Calculated properties

crystal & case & functional & remark & result \\
\hline
amorphous In-Zn oxide (In:Zn = 1:3) & O atom (bonded to 1 In and 3 Zn; 3.14 Å from the defect) at an O vacancy holding one H (charge +1; as H on metal; the missing O was bonded to 4 Zn; nearest metals Zn at 1.7 Å, Zn at 2.0 Å, Zn at 2.4 Å, Zn at 2.6 Å and Zn at 3.4 Å) & HSE06 on r2SCAN geometries & such values missed their lab check; a learned potential made the glass; includes a lasting rearrangement of the glass & oxygen-17 quadrupolar coupling C_Q -1.14 MHz \\
amorphous oxide with a metal composition of In:Ga:Zn = 1:1:4 & O atom (bonded to 4 Zn; 2.73 Å from the defect) at an O vacancy holding one H (charge +1; as H on metal; the missing O was bonded to 4 Zn; nearest metals Zn at 1.9 Å, Zn at 2.1 Å, Zn at 2.4 Å, Zn at 2.8 Å and Zn at 2.9 Å) & HSE06 on r2SCAN geometries & such values missed their lab check; a learned potential made the glass & oxygen-17 quadrupolar coupling C_Q -3.45 MHz \\
amorphous In-Ga-Zn oxide (In:Ga:Zn = 3:1:2) & O atom (bonded to 2 In and 1 Zn; to 3 In and 1 Zn without the defect; 2.74 Å from the defect) at interstitial H (charge +1; as a hydroxyl; nearest metals Zn at 2.5 Å, Ga at 2.5 Å, In at 2.6 Å, In at 2.8 Å and In at 2.9 Å) & HSE06 on r2SCAN geometries & such values missed their lab check; a learned potential made the glass & oxygen-17 quadrupolar coupling C_Q 5.75 MHz \\
amorphous InGaZnO4 & O atom (bonded to 1 In, 1 Ga and 2 Zn; 2.87 Å from the defect) at an O vacancy (charge 0; the missing O was bonded to 1 In, 1 Ga and 2 Zn; nearest metals Ga at 1.5 Å, Zn at 1.7 Å, In at 2.3 Å, Zn at 2.6 Å and Zn at 3.3 Å) & HSE06 on r2SCAN geometries & such values missed their lab check; a learned potential made the glass & oxygen-17 quadrupolar coupling C_Q 1.14 MHz \\
amorphous oxide with a metal composition of In:Ga:Zn = 2:2:1 & O atom (bonded to 2 In and 2 Ga; 3.56 Å from the defect) at interstitial H (charge +1; as a hydroxyl; nearest metals Ga at 2.4 Å, Zn at 2.5 Å, Ga at 2.5 Å, Ga at 2.8 Å and In at 2.9 Å) & HSE06 on r2SCAN geometries & such values missed their lab check; a learned potential made the glass; includes a lasting rearrangement of the glass & oxygen-17 quadrupolar coupling C_Q -2.13 MHz \\
In-Ga-O in the amorphous phase (In:Ga at. ratio 1:5) & O atom (bonded to 2 In and 1 Ga; to 2 In and 2 Ga without the defect; 3.13 Å from the defect) at an O vacancy (charge +2; the missing O was bonded to 4 Ga; nearest metals Ga at 2.2 Å, Ga at 2.2 Å, Ga at 2.5 Å, Ga at 2.7 Å and Ga at 3.5 Å) & r²SCAN & such values missed their lab check; a learned potential made the glass & oxygen-17 quadrupolar coupling C_Q 5.52 MHz; asymmetry η$_{Q}$ of the quadrupole coupling tensor 0.16 \\
In-Ga-O in the amorphous phase (In:Ga at. ratio 2:1) & O atom (bonded to 4 In; 2.89 Å from the defect) at interstitial H (charge -1; as a hydroxyl; nearest metals Ga at 2.4 Å, In at 2.6 Å, In at 2.6 Å, Ga at 2.8 Å and In at 2.9 Å) & r²SCAN & such values missed their lab check; a learned potential made the glass; metals trap two of the electrons, and in HSE06 such forms are almost never as stable as charge +1 & oxygen-17 quadrupolar coupling C_Q -2.20 MHz; asymmetry η$_{Q}$ of the quadrupole coupling tensor 0.43 \\
amorphous In-Ga-Zn oxide (In:Ga:Zn = 4:1:1) & O atom (bonded to 3 In and 1 Zn; 3.03 Å from the defect) at an O vacancy (charge +2; the missing O was bonded to 2 In and 2 Zn; nearest metals In at 2.0 Å, Zn at 2.4 Å, In at 2.7 Å, Zn at 2.8 Å and In at 3.4 Å) & r²SCAN & such values missed their lab check; a learned potential made the glass; includes a lasting rearrangement of the glass & oxygen-17 quadrupolar coupling C_Q 1.74 MHz; asymmetry η$_{Q}$ of the quadrupole coupling tensor 0.72 \\
In-Zn-O in the amorphous phase (In:Zn at. ratio 2:1) & O atom (bonded to 3 In; 2.81 Å from the defect) at interstitial H (charge -1; as H on metal; nearest metals In at 1.8 Å, In at 1.9 Å, Zn at 2.9 Å, In at 3.0 Å and Zn at 3.4 Å) & r²SCAN & such values missed their lab check; a learned potential made the glass; usually not the lowest form at this charge & oxygen-17 quadrupolar coupling C_Q 5.30 MHz; asymmetry η$_{Q}$ of the quadrupole coupling tensor 0.47 \\
non-crystalline In$_{2}$O$_{3}$ & O atom (bonded to 4 In at 2.08 to 2.37 Å), defect-free, melt-quenched sample 2 & HSE06 on r2SCAN geometries & such values missed their lab check; a learned potential made the glass & oxygen-17 quadrupolar coupling C_Q -2.93 MHz \\
amorphous oxide with a metal composition of In:Ga:Zn = 1:2:1 & O atom (bonded to 2 In and 1 Ga; 3.58 Å from the defect) at interstitial H (charge -1; as H on metal; nearest metals Zn at 1.7 Å, Ga at 1.9 Å, Zn at 2.6 Å, Ga at 2.9 Å and In at 3.0 Å) & HSE06 on r2SCAN geometries & such values missed their lab check; a learned potential made the glass; usually not the lowest form at this charge; includes a lasting rearrangement of the glass & oxygen-17 quadrupolar coupling C_Q 5.65 MHz \\
amorphous In-Ga-Zn oxide (In:Ga:Zn = 1:3:6) & O atom (neighbours Zn at 1.88 Å (which has 3 O), Zn at 1.97 Å (4 O), Zn at 1.99 Å (4 O), In at 2.25 Å (6 O); 3.62 Å from the defect) at an O vacancy holding one H (charge -1; as H on metal; the missing O was bonded to 1 In and 2 Zn; nearest metals Zn at 1.8 Å, In at 2.1 Å, Zn at 2.8 Å, Zn at 2.8 Å and Zn at 3.0 Å) & HSE06 on r2SCAN geometries & such values missed their lab check; a learned potential made the glass; it may ionize in a larger cell; metals trap two of the electrons, and in HSE06 such forms are almost never as stable as charge +1 & oxygen-17 quadrupolar coupling C_Q -1.73 MHz; asymmetry η$_{Q}$ of the quadrupole coupling tensor 0.87 \\
In-Ga-O in the amorphous phase (In:Ga at. ratio 1:1) & O atom (bonded to 2 In and 1 Ga; 3.60 Å from the defect) at interstitial H (charge -1; as a hydroxyl; nearest metals Ga at 2.4 Å, In at 2.6 Å, Ga at 2.9 Å, Ga at 3.0 Å and Ga at 3.1 Å) & r²SCAN & such values missed their lab check; a learned potential made the glass; metals trap two of the electrons, and in HSE06 such forms are almost never as stable as charge +1; includes a lasting rearrangement of the glass & oxygen-17 quadrupolar coupling C_Q 4.07 MHz; asymmetry η$_{Q}$ of the quadrupole coupling tensor 0.66 \\
amorphous oxide with a metal composition of In:Ga:Zn = 2:1:1 & O atom (bonded to 2 In and 1 Ga; to 3 In and 1 Ga without the defect; 2.47 Å from the defect) at an O vacancy (charge +2; the missing O was bonded to 2 In and 1 Zn; nearest metals In at 2.5 Å, In at 2.5 Å, Zn at 2.6 Å, Ga at 2.7 Å and Ga at 3.4 Å) & LAK on r2SCAN geometries & such values missed their lab check; a learned potential made the glass & oxygen-17 quadrupolar coupling C_Q 4.05 MHz \\
amorphous oxide with a metal composition of In:Ga:Zn = 2:3:1 & O atom (bonded to 2 Ga and 1 Zn at 1.84 to 1.98 Å), defect-free, melt-quenched sample 2 & r²SCAN & such values missed their lab check; a learned potential made the glass & oxygen-17 quadrupolar coupling C_Q 5.97 MHz; asymmetry η$_{Q}$ of the quadrupole coupling tensor 0.30 \\
In-Zn-O in the amorphous phase (In:Zn at. ratio 1:2) & O atom (bonded to 1 In and 3 Zn; 3.56 Å from the defect) at interstitial H (charge +1; as a hydroxyl; nearest metals Zn at 2.4 Å, Zn at 2.6 Å, Zn at 2.6 Å, In at 2.7 Å and Zn at 2.8 Å) & r²SCAN & such values missed their lab check; a learned potential made the glass & oxygen-17 quadrupolar coupling C_Q 3.01 MHz; asymmetry η$_{Q}$ of the quadrupole coupling tensor 0.69 \\
Ga-Zn-O in the amorphous phase (Ga:Zn at. ratio 1:5) & O atom (bonded to 1 Ga and 3 Zn at 1.88 to 2.11 Å), defect-free, melt-quenched sample 2 & LAK on r2SCAN geometries & such values missed their lab check; a learned potential made the glass & oxygen-17 quadrupolar coupling C_Q 2.20 MHz \\
amorphous oxide with a metal composition of In:Ga:Zn = 10:1:1 & O atom (bonded to 3 In; to 4 In without the defect; 3.72 Å from the defect) at interstitial H (charge -1; as a hydroxyl; nearest metals In at 2.6 Å, Ga at 2.7 Å, In at 2.7 Å, In at 3.1 Å and Zn at 3.2 Å) & LAK on r2SCAN geometries & such values missed their lab check; a learned potential made the glass; metals trap two of the electrons, and in HSE06 such forms are almost never as stable as charge +1; includes a lasting rearrangement of the glass; the sign means little, as η is near 1 & oxygen-17 quadrupolar coupling C_Q 4.04 MHz \\
non-crystalline Ga$_{2}$O$_{3}$ & O atom (neighbours Ga at 1.92 Å (which has 5 O), Ga at 1.96 Å (3 O), Ga at 2.03 Å (5 O), Ga at 2.10 Å (5 O); 3.53 Å from the defect) at an O vacancy (charge 0; the missing O was bonded to 3 Ga; nearest metals Ga at 1.2 Å, Ga at 1.9 Å, Ga at 2.5 Å, Ga at 3.3 Å and Ga at 3.4 Å) & r²SCAN & such values missed their lab check; a learned potential made the glass; includes a lasting rearrangement of the glass & oxygen-17 quadrupolar coupling C_Q -3.90 MHz; asymmetry η$_{Q}$ of the quadrupole coupling tensor 0.89 \\
amorphous In-Zn oxide (In:Zn = 1:5) & O atom (neighbours Zn at 2.03 Å (which has 4 O), In at 2.15 Å (5 O), In at 2.21 Å (5 O), In at 2.28 Å (6 O); 2.7 Å from the defect) at an O vacancy (charge 0; the missing O was bonded to 1 In and 3 Zn; nearest metals Zn at 1.7 Å, Zn at 1.8 Å, Zn at 2.1 Å, In at 2.2 Å and Zn at 2.9 Å) & LAK on r2SCAN geometries & such values missed their lab check; a learned potential made the glass; it may ionize in a larger cell & oxygen-17 quadrupolar coupling C_Q -1.21 MHz; asymmetry η$_{Q}$ of the quadrupole coupling tensor 0.47 \\
amorphous oxide with a metal composition of In:Ga:Zn = 5:1:6 & O atom (of a hydroxyl; neighbours In at 2.14 Å (which has 5 O), In at 2.20 Å (6 O), Zn at 2.47 Å (5 O); H at 0.994 Å; 0.99 Å from the defect) at interstitial H (charge +1; as a hydroxyl; nearest metals In at 2.5 Å, In at 2.7 Å, In at 2.7 Å, Zn at 2.8 Å and Zn at 3.0 Å) & r²SCAN & such values missed their lab check; a learned potential made the glass & oxygen-17 quadrupolar coupling C_Q -4.45 MHz; asymmetry η$_{Q}$ of the quadrupole coupling tensor 0.76 \\
In-Ga-O in the amorphous phase (In:Ga at. ratio 1:2) & O atom (bonded to 2 In and 2 Ga at 1.92 to 2.29 Å), defect-free, melt-quenched sample 1 & r²SCAN & such values missed their lab check; a learned potential made the glass & oxygen-17 quadrupolar coupling C_Q 2.77 MHz; asymmetry η$_{Q}$ of the quadrupole coupling tensor 0.36 \\
amorphous oxide with a metal composition of In:Ga:Zn = 4:2:3 & O atom (bonded to 3 In and 1 Zn; 3.28 Å from the defect) at an O vacancy holding two H (charge +2; as one H on metal and a hydroxyl; the missing O was bonded to 4 In; nearest metals In at 2.1 Å, In at 2.3 Å, In at 2.6 Å, In at 2.6 Å and In at 3.3 Å) & r²SCAN & such values missed their lab check; a learned potential made the glass & oxygen-17 quadrupolar coupling C_Q -2.84 MHz; asymmetry η$_{Q}$ of the quadrupole coupling tensor 0.71 \\